Computed values

palmierite-type Ba3Nb2O8 [R-3m], Bi_Nb, 1 of 4 replaced
functional: r2SCAN
substitution energy: 8.15 eV

Ga4 N3 P1 [Pm], C_N (site 3 of 3), 1 of 12 replaced
functional: vdW-DF2
remark: doubtful: it includes the strain energy of another functional's geometry
substitution energy: 1.68 eV

Mg3 Mo1 N4 [Pmn21], Ga_Mg (site 1 of 2), 1 of 12 replaced
functional: PBEsol
substitution energy: 2.32 eV

Ir3 Si1 [I4/mcm], Li_Si, 1 of 8 replaced
functional: HSE06
remark: doubtful: it includes the strain energy of another functional's geometry
substitution energy: 2.48 eV

F1 O4 Rb1 S1 [P-1], Cl_O (site 4 of 4), 1 of 16 replaced
functional: PBEsol
substitution energy: 0.44 eV

P1 Ru2 Si1 Sr1 [I4mm], Cu_Ru, 1 of 10 replaced
functional: PBEsol
substitution energy: 1.09 eV

RhNiSi2 [P4mm], Cu substituting for Ni, 1 in 8
functional: r2SCAN
substitution energy: 0.67 eV

S5 Sn3 Te3 Zr1 [P3m1], Br_S (site 1 of 5), 1 of 15 replaced
functional: r²SCAN+SOC
remark: doubtful: it includes the strain energy of another functional's geometry
substitution energy: -0.32 eV

Al7 As1 P3 Sb3 [R3m], N_P (site 2 of 3), 1 of 9 replaced
functional: PET-OMat-S (machine-learned potential)
substitution energy: 0.73 eV

Ca3 Ga9 Zn2 [C2/m], Hg_Ga (12-fold site), 1 of 18 replaced
functional: HSE06
remark: doubtful: it includes the strain energy of another functional's geometry
substitution energy: -0.05 eV

Ti4AuIn3 [P4/mmm], Sn substituting for In (site 2 of 2), 1 in 12
functional: HSE06
remark: doubtful: it includes the strain energy of another functional's geometry
substitution energy: -0.15 eV

As3 Ga2 In5 P4 [Cm], S_P (site 3 of 4), 1 of 12 replaced
functional: LDA
remark: doubtful
substitution energy: -0.26 eV

Cu1 Ga1 Hg2 Te4 [I-42m], Pb_Cu, 1 of 4 replaced
functional: r2SCAN
remark: doubtful
substitution energy: 0.98 eV

Mn4As6S3 [R3m], Ge substituting for As (site 2 of 4), 1 in 12
functional: rMS-RPBEl
remark: doubtful: it includes the strain energy of another functional's geometry
substitution energy: 0.38 eV

Al2 Ni1 Pt3 [C2/m], Ag_Pt (next to 6 Al, 2 Ni and 4 Pt), 1 of 18 replaced
functional: HSE06
substitution energy: 1.71 eV

Mo1 S1 Te1 [Pnma], Sb_S, 1 of 8 replaced
functional: PET-OMat-S+D3(BJ) (machine-learned potential)
substitution energy: 2.04 eV

Al5 Ir4 Ta1 [P4/mmm], Ga_Al (site 2 of 3), 1 of 20 replaced
functional: r2SCAN
substitution energy: 0.69 eV

HfZrTiTe6 [P3m1], Y substituting for Hf, 1 in 4
functional: PET-OMat-S (machine-learned potential)
remark: doubtful: it includes the strain energy of another functional's geometry
substitution energy: -0.65 eV

Br3 Cu1 Fe1 I1 [P1], Se_Br (site 2 of 3), 1 of 12 replaced
functional: BEEF-vdW
remark: doubtful: it includes the strain energy of another functional's geometry
substitution energy: 1.49 eV

Br1 Cl2 O1 Ta1 [C2/m], Se_Cl (2-fold site), 1 of 12 replaced
functional: r²SCAN+D3(BJ)
substitution energy: 2.51 eV

Al5 Co2 Cu2 Ir1 [C2/m], Si_Al (next to 3 Al, 3 Co, 3 Cu and 2 Ir), 1 of 15 replaced
functional: SG4
substitution energy: -0.37 eV

Sb1 Sc1 Te1 [I4/mmm], Se_Te, 1 of 10 replaced
functional: MS1
substitution energy: -0.41 eV

O8 Sr3 V2 [R-3m], Cu_V, 1 of 4 replaced
functional: HSE06
remark: doubtful: it includes the strain energy of another functional's geometry
substitution energy: 13.08 eV

Na1 Rb1 S1 [P4/nmm], Ag_Na, 1 of 8 replaced
functional: WC
remark: doubtful: it includes the strain energy of another functional's geometry
substitution energy: 1.48 eV

Al7 As4 P3 [R3m], Cd_Al (site 2 of 7), 1 of 21 replaced
functional: r2SCAN
remark: doubtful
substitution energy: 1.93 eV

4Hb-TaS2 [P63/mmc], Sb_Ta (site 1 of 2), 1 of 12 replaced
functional: PBEsol
remark: doubtful: it includes the strain energy of another functional's geometry
substitution energy: 4.33 eV

Cu1 Pd2 [I4/mmm], Ag_Cu, 1 of 9 replaced
functional: PET-OMat-S (machine-learned potential)
substitution energy: 0.42 eV

Ga3 Hf1 Zn3 [R-3m], Sn_Ga, 1 of 12 replaced
functional: PET-MAD-S 1.6 (machine-learned potential)
substitution energy: 0.35 eV

Cu5 Pt2 Zn1 [Pbam], Ga_Cu (site 3 of 3), 1 of 20 replaced
functional: r2SCAN
remark: doubtful: it includes the strain energy of another functional's geometry
substitution energy: -0.78 eV

Ir1 La1 Y1 Zn1 [F-43m], Ba_La, 1 of 8 replaced
functional: PBEsol
remark: doubtful
substitution energy: 1.27 eV

S4 Se3 Zn7 [Cm], Al_Zn (site 4 of 7), 1 of 14 replaced
functional: LDA
remark: doubtful: it includes the strain energy of another functional's geometry
substitution energy: 1.06 eV

ordered Hf0.5Zr0.5Fe2 [F-43m], Ru_Fe, 1 of 16 replaced
functional: r2SCAN
substitution energy: -0.54 eV